Calculated properties

Ga₂Al₅Sb₇ (R3m), neutral Ga-site vacancy (site 2 of 2), 42-atom cell, from the pure elements; r2SCAN (remark: doubtful); formation enthalpy: 2.69 eV
NbWAl₆ (C2/m); PET-OMat-S (machine-learned potential); cell volume per atom: 15.6 A^3/atom
LaAgCuGe2 (I-4m2); SevenNet-0 (machine-learned potential); elastic stiffness c44: 27.11 GPa; Poisson's ratio (Hill): 0.363; polycrystalline longitudinal sound velocity: 3.932 km s⁻¹; polycrystalline shear wave velocity: 1.822 km s⁻¹; Debye temperature Θ_D from the average sound velocity: 225.2 K
Ge6Si5C3 (Cm); r2SCAN; N(E) within ~0.4 eV of E_F: 0.053 states/eV per atom